Computed values

Ba5AuAg4 (space group P4/mmm), neutral antisite Ba on the Au sublattice, relative to the pure elements, supercell of 40 atoms by PET-OMat-S (machine-learned potential) → defect formation energy 2.48 eV
BaYCu2Ge2 (space group P-3m1), neutral Ge vacancy, 24-atom cell, from the pure elements by optB88-vdW (remark: doubtful: it includes the strain energy of another functional's geometry) → defect formation energy 2.40 eV
Si4CGe3 (space group C2), neutral Cu interstitial, 64-atom cell, from the pure elements by LDA (remark: doubtful: it includes the strain energy of another functional's geometry) → defect formation energy 1.33 eV
Ta2TiC2Si (space group I4mm), neutral Si vacancy defect, relative to the pure elements, supercell of 30 atoms by SCAN+rVV10 (remark: doubtful: it includes the strain energy of another functional's geometry) → defect formation energy 1.53 eV
Ta3W3C2N4 (space group P3m1), neutral C vacancy defect (next to 6 W), relative to the pure elements, supercell of 48 atoms by PET-OMat-S (machine-learned potential) → defect formation energy 1.74 eV
W2V2S7Se (space group P3m1), neutral antisite vanadium on the W sublattice (site 2 of 2), relative to the pure elements, supercell of 36 atoms by TM (remark: doubtful: it includes the strain energy of another functional's geometry) → defect formation energy -0.15 eV
Ti3InN2 (space group P6_3/mmc), neutral antisite Ti on the In sublattice, relative to the pure elements, supercell of 48 atoms by HSE06 (remark: doubtful: it includes the strain energy of another functional's geometry) → defect formation energy 0.10 eV
Sr2Pt4Zn3Ga (space group P-4m2), neutral Pt vacancy defect (site 1 of 3), relative to the pure elements, supercell of 30 atoms by r²SCAN-L (remark: doubtful: it includes the strain energy of another functional's geometry) → defect formation energy 1.37 eV
Hf2ZrGeO8 (space group I-42m), neutral O vacancy (3-fold site), 24-atom cell, from the pure elements by PBEsol → defect formation energy 6.23 eV
MoOCl3 (space group C2), neutral O vacancy, 30-atom cell, from the pure elements by LDA (remark: doubtful: it includes the strain energy of another functional's geometry) → defect formation energy 3.89 eV
HfZrTaS6 (space group P312), neutral Zr interstitial, 27-atom cell, from the pure elements by LDA (remark: doubtful: it includes the strain energy of another functional's geometry) → defect formation energy -2.66 eV
Pt3S4Te2 (space group C2/m), neutral Te vacancy, 27-atom cell, from the pure elements by r2SCAN (remark: doubtful: it includes the strain energy of another functional's geometry) → defect formation energy 1.71 eV
Cd8S6SeTe (space group R3m), neutral Cd vacancy defect (site 5 of 8), relative to the pure elements, supercell of 48 atoms by SG4 (remark: doubtful: it includes the strain energy of another functional's geometry) → defect formation energy 3.89 eV
Ga2PBi (space group I-42d), neutral antisite P on the Bi sublattice, relative to the pure elements, supercell of 32 atoms by PBEsol → defect formation energy -0.46 eV
LiInPb2O6 (space group R3), neutral Pb vacancy defect (site 2 of 2), relative to the pure elements, supercell of 30 atoms by HSE06 (remark: doubtful: it includes the strain energy of another functional's geometry) → defect formation energy 9.42 eV
Hf2Zr2S5Te3 (space group P1), neutral S vacancy (site 2 of 5), 24-atom cell, from the pure elements by LDA (remark: doubtful: it includes the strain energy of another functional's geometry) → defect formation energy 3.88 eV